{"compound": "LiNi₂Si", "space_group": "Fm3̄m", "method": "r2SCAN", "root mean square Fermi velocity [10⁵ m/s]": 5.95, "ω_p,a [eV]": 6.96, "plasma frequency for light polarized along b [eV]": 6.96, "ω_p (E ∥ c) [eV]": 6.96}
{"compound": "hexagonal Al₄C₄Si", "method": "r2SCAN with the gap of HSE06, with independent particles", "largest principal value of the long-wavelength refractive index n_∞": 2.70, "single-oscillator energy E_0 [eV]": 6.6}
{"compound": "AlMn₂", "space_group": "I4/mmm", "method": "r2SCAN", "shear elastic modulus [GPa]": 76, "E [GPa]": 177}
{"compound": "CdMg₂S₅Zn₂", "space_group": "I4̄m2", "method": "r2SCAN+rVV10", "volume [Å^3/atom]": 21.6}